Relaxed structures from a DFT study of Si on C's site at the perfect 60° dislocation in C (Fd-3m)

They can include metastable forms and reference structures, such as a clean host or a free molecule. Learned potentials proposed many of the starting structures, and made any amorphous part.

The defect in the dipole's cell (C575Si), relaxed in r2SCAN:
576
Lattice="12.0139 -12.4428 -0.6618 14.2418 12.4428 0.4701 0 0 10.0687" pbc="T T T"
C 15.672 -0.235 -0.067
C 17.027 0.325 -0.083
C 12.979 -10.637 0.023
C 14.508 -10.132 0.042
C 10.18 -2.404 0.029
C 14.497 -2.343 0.019
C 11.557 -1.852 -0.01
C 15.924 -1.791 0.02
C 10.148 -10.098 0.058
C 10.251 -8.558 0.097
C 14.614 -8.582 0.074
C 16.132 -8.087 0.107
C 11.71 -8.048 0.081
C 11.746 -6.505 0.09
C 16.149 -6.504 0.113
C 8.888 -6.01 0.147
C 13.196 -5.984 0.081
C 8.875 -4.508 0.131
C 13.164 -4.432 0.064
C 17.613 -4.363 0.134
C 10.271 -3.95 0.081
C 14.604 -3.901 0.063
C 7.425 -2.122 0.141
C 7.456 -6.493 0.22
C 17.64 -5.974 0.152
C 19.115 -3.783 0.181
C 19.054 -2.159 0.16
C 7.208 -0.683 0.198
C 6.023 -4.045 0.325
C 20.819 -1.666 0.31
C 4.592 -4.473 0.391
C 6.045 -2.589 0.359
C 25.498 -0.248 0.424
C 21.179 -0.125 0.37
C 22.69 0.31 0.434
C 3.334 -1.864 0.521
C 22.931 1.861 0.543
C 3.573 -0.312 0.631
C 0.761 0.263 0.634
C 5.084 0.118 0.695
C 20.22 2.579 0.705
C 20.245 4.035 0.737
C 21.678 4.465 0.67
C 5.44 1.659 0.754
C 18.826 6.482 0.833
C 19.055 0.67 0.867
C 7.198 2.145 0.904
C 18.839 2.109 0.922
C 7.135 3.771 0.882
C 8.634 4.349 0.928
C 17.396 4.492 0.927
C 8.601 5.964 0.907
C 17.404 6 0.901
C 10.085 6.493 0.944
C 14.525 6.49 0.931
C 10.332 1.775 1.044
C 11.759 2.328 1.045
C 16.087 2.377 1.026
C 11.648 3.886 1
C 16.001 3.91 0.969
C 13.091 4.417 0.997
C 13.055 5.97 0.977
C 14.555 8.05 0.978
C 10.117 8.081 0.955
C 11.639 8.579 0.989
C 16.014 8.558 0.964
C 11.749 10.134 1.021
C 16.116 10.102 1.005
C 13.278 10.656 1.033
C 9.235 -0.344 1.146
C 10.587 0.219 1.131
C 14.704 1.834 1.073
C 13.518 -0.268 1.181
C 17.866 -0.119 1.208
C 14.91 0.277 1.165
C 10.812 -10.623 1.293
C 12.302 -10.112 1.294
C 12.412 -8.567 1.328
C 13.899 -8.056 1.334
C 13.929 -6.5 1.342
C 11 -4.454 1.34
C 15.37 -4.408 1.34
C 12.417 -3.919 1.315
C 12.314 -2.365 1.268
C 16.739 -2.284 1.321
C 9.449 -1.922 1.285
C 13.719 -1.827 1.253
C 18.22 -1.669 1.343
C 9.561 -8.034 1.377
C 9.595 -6.515 1.39
C 18.389 -6.505 1.437
C 11.027 -5.992 1.356
C 15.405 -5.981 1.357
C 8.169 -4.052 1.418
C 16.838 -3.856 1.362
C 8.132 -2.585 1.359
C 6.737 -6.005 1.521
C 6.74 -4.529 1.533
C 19.871 -4.32 1.473
C 21.402 -3.823 1.543
C 21.484 -2.249 1.576
C 23.084 -1.772 1.627
C 20.502 0.523 1.586
C 3.897 -3.94 1.688
C 3.965 -2.421 1.739
C 5.368 -2.012 1.701
C 23.327 -0.229 1.679
C 24.844 0.275 1.701
C 22.28 2.412 1.837
C 7.133 -0.625 1.897
C 5.665 -0.496 1.935
C 1.421 -0.265 1.883
C 2.945 0.231 1.91
C 20.853 1.996 1.871
C 22.362 3.932 1.889
C 3.176 1.771 1.961
C 4.771 2.24 2.009
C 4.85 3.814 2.04
C 6.378 4.308 2.108
C 19.53 4.509 2.053
C 15.315 5.925 2.081
C 19.534 5.988 2.062
C 7.856 6.494 2.144
C 8.034 1.677 2.226
C 18.167 2.486 2.238
C 9.411 3.844 2.217
C 18.116 4 2.177
C 10.873 4.392 2.237
C 15.276 4.411 2.211
C 10.817 5.973 2.207
C 12.275 6.483 2.224
C 16.701 6.504 2.158
C 16.703 8.034 2.197
C 12.349 8.056 2.248
C 13.844 8.611 2.24
C 8.341 0.146 2.303
C 12.535 1.808 2.33
C 16.834 1.89 2.304
C 9.513 2.276 2.259
C 13.942 2.348 2.313
C 13.836 3.901 2.261
C 13.951 10.141 2.272
C 15.456 10.636 2.286
C 11.348 -0.294 2.425
C 12.738 0.25 2.409
C 17.114 0.349 2.445
C 12.978 -10.637 2.541
C 14.5 -2.339 2.537
C 11.557 -1.854 2.512
C 15.934 -1.787 2.54
C 15.717 -0.232 2.462
C 10.145 -10.098 2.571
C 14.505 -10.131 2.559
C 10.25 -8.558 2.613
C 14.613 -8.581 2.592
C 16.132 -8.086 2.624
C 11.71 -8.048 2.597
C 11.745 -6.505 2.607
C 16.149 -6.504 2.63
C 13.197 -5.984 2.598
C 13.165 -4.43 2.581
C 10.271 -3.953 2.603
C 14.606 -3.899 2.58
C 10.182 -2.407 2.551
C 7.387 -2.044 2.571
C 7.454 -6.499 2.74
C 8.888 -6.015 2.673
C 17.64 -5.973 2.669
C 8.876 -4.517 2.659
C 17.613 -4.362 2.651
C 19.113 -3.782 2.696
C 19.059 -2.152 2.676
C 6.023 -4.026 2.838
C 20.785 -1.668 2.823
C 4.59 -4.464 2.909
C 6.042 -2.552 2.861
C 25.501 -0.251 2.947
C 21.077 -0.126 2.867
C 22.665 0.316 2.935
C 3.35 -1.851 3.046
C 22.923 1.862 3.054
C 3.604 -0.313 3.165
C 5.186 0.121 3.233
C 0.759 0.261 3.153
C 20.221 2.542 3.238
C 21.675 4.455 3.19
C 5.475 1.662 3.277
C 20.242 4.016 3.261
C 7.193 2.139 3.422
C 7.138 3.771 3.403
C 8.636 4.349 3.448
C 17.39 4.503 3.44
C 8.604 5.963 3.43
C 17.382 6.002 3.423
C 18.815 6.489 3.358
C 18.876 2.031 3.527
C 16.081 2.389 3.548
C 11.631 3.857 3.52
C 15.996 3.934 3.496
C 13.055 4.388 3.518
C 12.881 5.915 3.501
C 10.089 6.495 3.469
Si 14.503 6.5 3.488
C 10.117 8.08 3.475
C 14.565 8.225 3.509
C 11.638 8.579 3.508
C 16.033 8.602 3.488
C 11.751 10.132 3.54
C 16.137 10.125 3.529
C 10.538 0.213 3.637
C 10.316 1.763 3.56
C 14.702 1.839 3.588
C 11.744 2.311 3.563
C 13.279 10.649 3.559
C 9.145 -0.368 3.655
C 13.52 -0.266 3.69
C 14.91 0.278 3.675
C 10.809 -10.623 3.81
C 12.3 -10.113 3.811
C 12.411 -8.567 3.845
C 12.419 -3.919 3.832
C 12.316 -2.365 3.785
C 16.738 -2.292 3.839
C 9.429 -1.909 3.793
C 13.72 -1.827 3.769
C 17.919 -0.161 3.796
C 13.898 -8.056 3.851
C 9.565 -8.034 3.895
C 9.598 -6.519 3.908
C 13.929 -6.501 3.859
C 11.028 -5.993 3.874
C 15.404 -5.982 3.874
C 11.003 -4.455 3.857
C 15.369 -4.41 3.857
C 8.15 -4.014 3.92
C 16.836 -3.86 3.88
C 8.096 -2.502 3.861
C 18.22 -1.691 3.872
C 18.388 -6.504 3.955
C 6.737 -5.999 4.034
C 6.737 -4.52 4.045
C 19.871 -4.318 3.991
C 21.401 -3.821 4.06
C 21.485 -2.245 4.09
C 23.082 -1.771 4.139
C 3.904 -3.937 4.212
C 5.412 -2.004 4.229
C 23.317 -0.229 4.189
C 24.841 0.276 4.215
C 20.598 0.489 4.165
C 19.129 0.612 4.201
C 3.986 -2.415 4.263
C 1.418 -0.265 4.4
C 2.936 0.231 4.421
C 20.897 2.004 4.397
C 22.301 2.418 4.359
C 22.37 3.935 4.408
C 5.762 -0.531 4.514
C 3.175 1.771 4.473
C 4.772 2.243 4.523
C 4.849 3.816 4.556
C 6.378 4.31 4.626
C 19.526 4.519 4.566
C 19.534 5.995 4.579
C 18.131 2.571 4.74
C 9.409 3.84 4.739
C 18.097 4.039 4.683
C 7.856 6.495 4.663
C 16.697 6.501 4.736
C 16.705 8.035 4.727
C 8.034 1.654 4.756
C 12.536 1.808 4.848
C 16.815 1.904 4.816
C 9.512 2.267 4.779
C 13.943 2.347 4.833
C 13.837 3.899 4.792
C 10.873 4.389 4.763
C 15.277 4.407 4.793
C 10.817 5.971 4.76
C 12.275 6.482 4.773
C 12.348 8.055 4.767
C 13.843 8.611 4.788
C 13.95 10.141 4.823
C 15.452 10.636 4.81
C 11.348 -0.295 4.935
C 8.394 0.103 4.892
C 12.74 0.25 4.919
C 15.309 5.916 4.887
C 11.556 -1.853 5.025
C 15.672 -0.234 4.968
C 17.026 0.328 4.954
C 12.979 -10.637 5.059
C 10.148 -10.098 5.093
C 14.508 -10.132 5.077
C 10.251 -8.558 5.132
C 14.614 -8.582 5.109
C 16.132 -8.087 5.142
C 11.71 -8.048 5.115
C 11.746 -6.505 5.125
C 16.149 -6.504 5.147
C 13.196 -5.984 5.115
C 13.164 -4.431 5.098
C 10.271 -3.95 5.115
C 14.604 -3.9 5.097
C 10.18 -2.405 5.064
C 14.497 -2.343 5.054
C 15.924 -1.79 5.055
C 8.888 -6.01 5.182
C 17.639 -5.974 5.187
C 8.875 -4.509 5.165
C 17.613 -4.362 5.169
C 19.115 -3.783 5.216
C 19.054 -2.158 5.194
C 7.425 -2.122 5.176
C 7.208 -0.684 5.233
C 7.456 -6.493 5.255
C 20.818 -1.666 5.346
C 4.591 -4.473 5.431
C 6.023 -4.045 5.362
C 6.045 -2.589 5.394
C 21.178 -0.125 5.405
C 25.498 -0.249 5.469
C 22.69 0.31 5.469
C 3.334 -1.864 5.558
C 22.93 1.861 5.577
C 3.573 -0.312 5.666
C 5.084 0.118 5.73
C 0.761 0.262 5.672
C 20.22 2.579 5.74
C 21.678 4.465 5.704
C 5.44 1.659 5.789
C 20.245 4.035 5.773
C 19.055 0.67 5.902
C 7.198 2.145 5.939
C 7.135 3.771 5.918
C 18.825 6.483 5.886
C 18.839 2.109 5.958
C 11.648 3.885 6.039
C 16.002 3.909 6.035
C 8.634 4.349 5.966
C 13.09 4.416 6.039
C 17.396 4.492 5.973
C 8.601 5.963 5.951
C 13.054 5.97 6.025
C 17.403 6 5.965
C 10.084 6.492 5.994
C 14.554 8.05 6.024
C 10.116 8.08 5.994
C 11.639 8.579 6.027
C 16.013 8.558 6.005
C 16.116 10.102 6.043
C 10.332 1.775 6.08
C 14.704 1.834 6.112
C 11.759 2.327 6.082
C 16.088 2.377 6.08
C 14.522 6.489 6.051
C 11.748 10.133 6.06
C 13.278 10.655 6.084
C 9.235 -0.344 6.181
C 13.518 -0.268 6.216
C 17.866 -0.119 6.243
C 10.587 0.218 6.167
C 14.91 0.277 6.2
C 10.812 -10.622 6.329
C 12.301 -10.112 6.329
C 12.417 -3.919 6.349
C 12.314 -2.365 6.303
C 9.449 -1.922 6.319
C 13.719 -1.827 6.288
C 12.412 -8.566 6.362
C 13.899 -8.055 6.368
C 9.562 -8.034 6.411
C 9.596 -6.515 6.424
C 13.929 -6.5 6.376
C 11.027 -5.992 6.39
C 15.404 -5.981 6.391
C 11.001 -4.454 6.374
C 15.37 -4.408 6.374
C 16.838 -3.856 6.396
C 8.133 -2.585 6.394
C 16.739 -2.284 6.355
C 18.22 -1.669 6.378
C 18.388 -6.505 6.473
C 19.871 -4.321 6.509
C 8.17 -4.051 6.452
C 6.74 -6.005 6.558
C 6.742 -4.529 6.568
C 21.403 -3.823 6.579
C 21.484 -2.249 6.612
C 20.502 0.523 6.62
C 3.896 -3.941 6.726
C 5.367 -2.012 6.737
C 23.084 -1.773 6.663
C 23.327 -0.229 6.715
C 24.844 0.276 6.739
C 3.963 -2.424 6.775
C 7.133 -0.625 6.933
C 1.42 -0.27 6.921
C 2.944 0.228 6.946
C 20.853 1.996 6.905
C 22.28 2.412 6.872
C 22.363 3.932 6.924
C 5.665 -0.497 6.97
C 3.176 1.769 6.996
C 4.77 2.239 7.044
C 4.849 3.813 7.075
C 6.377 4.307 7.144
C 19.532 4.509 7.09
C 19.54 5.989 7.102
C 18.118 4 7.216
C 7.855 6.493 7.181
C 16.671 6.511 7.231
C 16.7 8.029 7.24
C 8.342 0.147 7.338
C 8.036 1.678 7.262
C 16.836 1.885 7.344
C 9.517 2.279 7.295
C 18.169 2.485 7.274
C 9.415 3.847 7.255
C 13.84 3.904 7.305
C 10.883 4.398 7.278
C 15.259 4.437 7.284
C 10.844 5.971 7.262
C 15.232 5.985 7.283
C 12.324 6.491 7.276
C 12.358 8.05 7.283
C 13.849 8.567 7.29
C 13.96 10.117 7.324
C 15.453 10.626 7.325
C 12.739 0.251 7.445
C 12.538 1.812 7.366
C 13.943 2.349 7.351
C 11.557 -1.853 7.547
C 11.349 -0.292 7.459
C 15.718 -0.234 7.497
C 17.116 0.346 7.481
C 12.978 -10.637 7.575
C 10.145 -10.096 7.605
C 14.505 -10.131 7.594
C 10.25 -8.557 7.647
C 14.613 -8.581 7.626
C 11.71 -8.047 7.631
C 11.745 -6.505 7.641
C 13.197 -5.984 7.632
C 13.164 -4.43 7.615
C 10.272 -3.952 7.638
C 14.606 -3.899 7.614
C 10.182 -2.406 7.585
C 14.5 -2.339 7.571
C 7.388 -2.043 7.606
C 15.934 -1.787 7.574
C 16.131 -8.087 7.659
C 16.149 -6.504 7.664
C 8.891 -6.015 7.708
C 17.638 -5.974 7.704
C 8.877 -4.517 7.693
C 17.613 -4.362 7.685
C 19.113 -3.782 7.73
C 19.059 -2.153 7.71
C 7.458 -6.499 7.775
C 4.592 -4.464 7.943
C 6.025 -4.026 7.872
C 6.043 -2.552 7.896
C 20.784 -1.668 7.857
C 21.077 -0.126 7.901
C 25.503 -0.255 7.981
C 22.664 0.317 7.969
C 3.34 -1.866 8.08
C 22.923 1.863 8.088
C 3.597 -0.319 8.199
C 0.758 0.259 8.187
C 21.677 4.455 8.224
C 5.184 0.118 8.267
C 5.473 1.66 8.311
C 20.223 2.541 8.272
C 20.244 4.015 8.295
C 7.138 3.771 8.438
C 18.818 6.49 8.392
C 7.195 2.139 8.457
C 15.993 3.935 8.531
C 8.638 4.35 8.483
C 17.39 4.504 8.474
C 8.608 5.963 8.464
C 13.059 5.974 8.536
C 17.382 6.006 8.46
C 10.1 6.493 8.504
C 14.517 6.496 8.526
C 14.551 8.045 8.537
C 10.122 8.079 8.51
C 11.643 8.576 8.542
C 16.013 8.556 8.52
C 10.323 1.773 8.594
C 14.703 1.837 8.622
C 18.878 2.029 8.561
C 11.756 2.325 8.598
C 16.081 2.387 8.583
C 11.649 3.886 8.554
C 13.092 4.418 8.553
C 11.753 10.129 8.575
C 16.117 10.099 8.563
C 13.282 10.64 8.593
C 9.147 -0.364 8.689
C 13.52 -0.266 8.724
C 10.542 0.218 8.672
C 14.91 0.277 8.709
C 10.808 -10.622 8.842
C 12.3 -10.112 8.845
C 12.316 -2.365 8.819
C 9.43 -1.907 8.828
C 13.72 -1.827 8.803
C 17.92 -0.164 8.83
C 12.411 -8.566 8.879
C 13.898 -8.056 8.885
C 9.566 -8.034 8.93
C 9.599 -6.519 8.943
C 13.928 -6.5 8.894
C 11.029 -5.993 8.909
C 15.403 -5.982 8.909
C 11.003 -4.454 8.891
C 15.369 -4.411 8.892
C 12.419 -3.919 8.866
C 16.836 -3.86 8.914
C 8.097 -2.5 8.895
C 16.738 -2.293 8.873
C 18.22 -1.693 8.906
C 18.388 -6.504 8.987
C 19.872 -4.318 9.024
C 8.152 -4.013 8.954
C 6.741 -5.999 9.066
C 6.739 -4.52 9.079
C 21.403 -3.821 9.092
C 21.485 -2.245 9.123
C 3.904 -3.938 9.242
C 23.082 -1.771 9.171
C 23.317 -0.229 9.222
C 24.84 0.278 9.246
C 20.599 0.488 9.199
C 19.131 0.61 9.235
C 3.984 -2.418 9.295
C 5.411 -2.005 9.262
C 1.417 -0.269 9.431
C 20.898 2.003 9.431
C 22.301 2.419 9.394
C 22.371 3.935 9.443
C 5.761 -0.531 9.548
C 2.934 0.228 9.454
C 3.174 1.77 9.506
C 4.771 2.242 9.557
C 4.849 3.815 9.59
C 19.528 4.518 9.598
C 19.54 5.994 9.608
C 18.099 4.037 9.712
C 6.378 4.31 9.659
C 7.856 6.494 9.694
C 16.675 6.507 9.736
C 8.035 1.655 9.79
C 16.817 1.898 9.845
C 9.515 2.271 9.812
C 18.133 2.569 9.771
C 9.413 3.844 9.771
C 13.842 3.904 9.817
C 10.882 4.396 9.792
C 15.262 4.436 9.788
C 10.844 5.971 9.775
C 15.234 5.984 9.753
C 12.324 6.49 9.79
C 16.705 8.03 9.753
C 12.358 8.05 9.8
C 13.848 8.567 9.804
C 13.958 10.117 9.838
C 15.449 10.627 9.839
C 8.395 0.104 9.925
C 12.538 1.812 9.88
C 13.945 2.349 9.865
C 11.349 -0.293 9.969
C 12.741 0.252 9.952
